Within r2SCAN+rVV10, Ag(100)/HfSiO4(110) (remark: this method failed a lab check: work of separation) is found to have a work of separation of 0.559 J/m².
Within r2SCAN+rVV10 with HSE06 band edges, the MgAl2Se4(0001)/CeO2(111) interface is found to have a valence offset (film less substrate) of 1.44 eV and a conduction offset (film less substrate) of -0.0771 eV.
Within r2SCAN+rVV10, IrGe4(10-10)/MgO(100) (remark: this method failed a lab check: work of separation) is found to have a work of separation of 0.527 J/m².
Li(100) deposited on tetragonal ZrO2(001), fit 4 was studied in r2SCAN+rVV10 with HSE06 band edges (remark: this method failed a lab check: a barrier's change between two metals on one substrate), where its electron barrier equals 0.601 eV and its hole barrier equals 5.09 eV.
Within r2SCAN+rVV10, LaMg(110)/Nb5Si3(110), fit 2 is found to have a work of separation of 2.57 J/m², a shortest distance across of 2.67 Å and a contact potential of -0.756 eV.
Within r2SCAN+rVV10, InGaO3(0001)/CaCN2(11-20) is found to have a work of separation of 1.01 J/m², a shortest distance across of 1.92 Å and an interface dipole of 3.59 eV.
V3Pd on top of amorphous HfO2 was studied in DFT-r2SCAN (remark: a learned potential made the glass), where its work function of the parted electrode equals 3.92 eV and its unrelaxed work of separation equals 2.75 J/m².
the GaAs1−xSbx (x = 0.125)–GaAs heterointerface, coherently strained to (001)-oriented GaAs was studied in HSE06 with spin–orbit coupling, where its electron barrier from the first layer into the second equals 0.0321 eV, its hole barrier from the first layer into the second equals 0.215 eV, its computed first layer's gap equals 1.06 eV and its computed second layer's gap equals 1.30 eV.
PdSi(101)/Ru(10-10) was studied in r2SCAN+rVV10, where its work of separation equals 3.93 J/m², its shortest distance across equals 2.34 Å and its contact potential equals -0.00377 eV.
Within DFT-r2SCAN, the tetragonal YCu6Ge2(112) surface (space group P4/mmm) is found to have a surface energy of 1.30 J/m².
amorphous Si0.8Al0.2O1.9 on GaN was studied in r2SCAN with hybrid band edges (remark: a learned potential made the glass), where its hole barrier equals 2.13 eV.
CoSi(111) deposited on AlN(0001)A was studied in r2SCAN+rVV10 with HSE06 band edges (remark: this method failed a lab check: a barrier's change between two metals on one substrate), where its electron barrier equals 2.67 eV and its hole barrier equals 2.98 eV.